{"compound": "a free-standing (001) film of 6 cation layers cut from polar orthorhombic (Pca21) ZrO2", "system": "polar axis c, with 1 × (O replaced by 2 F) on each face per 27 Å² cell, faces named by its polarization as cut", "method": "r²SCAN+rVV10", "remark": "not checked against measurements; the film left that phase as it relaxed, and what it became depends on the search; rough, as the bare film leaves this phase", "energy of the exchange reaction between the bare film and HF, evolving H2O, per O replaced by 2 F (negative if exothermic) [eV]": -3.174}